COOH adsorbed on C54-TiSi₂(111) with Si termination | rev-vdW-DF2 (remark: this method missed its lab check) | formation energy (against H2O(g), CH4(g) and H2(g)) 1.74 eV
O_i near the a-HfO₂/a-InGaZnO₄ interface, 0.5 Å into the amorphous HfO2 from interface 1, bonded to 1 Hf + 1 O + 1 Zn at charge 0, bonded to 1 Hf + 1 In + 1 Zn at charge -2, Fermi level at the VBM of amorphous InGaZnO4, against O2 molecules | HSE06 (remark: one site in one model; its depth differs with its charge; not checked against measurements) | formation energy (charge -1) 3.12 eV
SiBr₂CH₃* on Si-terminated t-MoSi₂(112) | rev-vdW-DF2 (remark: this method missed its lab check; some starts fell apart, so it may be short-lived) | formation energy (against CH4(g), SiH4(g), HBr(g) and H2(g)) -2.63 eV
Ir(C₂H₄) on I-precovered Ir(111) (3.9 I/nm²), supercell area of 1.03 nm² | optB88-vdW//rev-vdW-DF2 (remark: the same calculation in rev-vdW-DF2 missed its lab check on clean surfaces) | formation energy (against Ir(s), CH4(g) and H2(g)) 2.01 eV | change in adsorption energy from the clean surface (positive if weaker) -0.02 eV
BNB on the (10-15) surface of ruthenium | rev-vdW-DF2 (remark: this method missed its lab check) | formation energy (against BH3(g), NH3(g) and H2(g)) -4.00 eV
interstitial F in amorphous In-Ga-Zn oxide (In:Ga:Zn = 2:1:1), at a site where it rests at charge -1 as a fluoride ion, with F bonded to In at 2.11 Å, In at 2.30 Å, Fermi level at the conduction band minimum, against ½F2 | HSE06 (remark: a learned potential made the glass; not checked against measurements; one site in one model; includes a lasting rearrangement of the glass) | formation energy (charge -1) -3.00 eV
TaH2Cp2 adsorbed on Si-terminated TaSi2(10-12) | optB88-vdW//rev-vdW-DF2 (remark: the same calculation in rev-vdW-DF2 missed its lab check) | formation energy (against Ta(s), CH4(g) and H2(g)) 8.87 eV
chlorine interstitial defect in amorphous In-Ga-Zn oxide of metal composition In:Ga:Zn = 1:3:6, EF = E_CBM, with respect to ½Cl₂, site geometry at charge -1: chloride ion, d(Cl–Zn) = 2.37 and 2.38 Å | HSE06 (remark: a learned potential made the glass; not checked against measurements; one site in one model) | formation energy (charge -1) -1.31 eV
an interstitial N2 molecule in amorphous In-Ga-Zn oxide (In:Ga:Zn = 2:1:2), at a site beside a void where it rests at charge 0 as an N2 molecule, with N bonded to no metal, and N bonded to Zn at 2.34 Å, Fermi level at the conduction band minimum, against N2 gas | HISS (remark: a learned potential made the glass; not checked against measurements; without dispersion; one site in one model) | formation energy (charge 0) 1.58 eV
Ti(CH3NCH2)(N(CH3)2)2Cp adsorbed on N/Ti-terminated TiN(100) | optB88-vdW//rev-vdW-DF2 (remark: the same calculation in rev-vdW-DF2 missed its lab check) | formation energy (against Ti(s), CH4(g), NH3(g) and H2(g)) 7.32 eV
MoHCp adsorbed on Mo(111) | RPBE//rev-vdW-DF2 (remark: the same calculation in rev-vdW-DF2 missed its lab check) | formation energy (against Mo(s), CH4(g) and H2(g)) 4.35 eV
O interstitial in amorphous In-Zn-O (In:Zn = 1:3), at a site where it rests at charge 0 as a peroxide ion, with O bonded to Zn at 1.94 Å, Zn at 2.08 Å, Zn at 2.15 Å, and O bonded to Zn at 1.99 Å, Zn at 2.14 Å, Zn at 2.29 Å, Fermi level at the conduction band minimum, against ½O2 | HISS (remark: a learned potential made the glass; not checked against measurements, and a related check on crystals missed; a single hole may be bound too weakly; one site in one model; includes a lasting rearrangement of the glass; a lower form of another sort isn't counted) | formation energy (charge -1) 0.70 eV